DFT results

## amorphous InGaZnO4 of low density (5.53 g/cm³), O atom (bonded to 1 In, 1 Ga and 1 Zn; to 1 In, 1 Ga and 2 Zn without the defect; 2.81 Å from the defect) at interstitial H (charge -1; as H on metal; nearest metals Ga at 1.6 Å, In at 2.5 Å, In at 2.5 Å, Zn at 2.6 Å and Ga at 2.6 Å)
HSE06 on r2SCAN geometries results
remark: such values missed their lab check; a learned potential made the glass; usually not the lowest form at this charge
quadrupole coupling C_Q of ¹⁷O: 5.03 MHz

## amorphous In-Ga-Zn oxide (In:Ga:Zn = 2:2:1), O atom (bonded to 2 In and 1 Ga; 3.25 Å from the defect) at interstitial H (charge +1; as a hydroxyl; nearest metals Ga at 2.3 Å, Ga at 2.4 Å, Ga at 2.6 Å, Zn at 2.7 Å and In at 2.7 Å)
LAK on r2SCAN geometries results
remark: such values missed their lab check; a learned potential made the glass
quadrupole coupling C_Q of ¹⁷O: 3.95 MHz